r2SCAN on HSE06 geometries run on baddeleyite (ZrO₂), Mn atom occupying a Zr lattice site, charge +2, spin 1/2, about C1 symmetry, nucleus: O with 1 Mn at 2.00 Å and 2 Zr at 2.33 to 2.50 Å, 2.0 Å from the atom with the most spin (remark: the ground state is unsure; may be spin-contaminated) finished: e²qQ/h for ¹⁷O = -11.9 MHz, Voronoi atomic spin population ρ = -0.865 electrons
r2SCAN on HSE06 geometries run on HfO2 (space group Pca21), La on Hf's site next to Si on Hf's site, charge 0, spin 1/2, about C1 symmetry, nucleus: O with 1 Si at 1.70 Å, 1 Hf at 2.23 Å and 1 La at 2.59 Å, 2.09 Å from the atom with the most spin (remark: a lower, rearranged state exists; the electron may be partly the host's own) finished: e²qQ/h for ¹⁷O = 6.12 MHz, Voronoi atomic spin population ρ = 0.309 electrons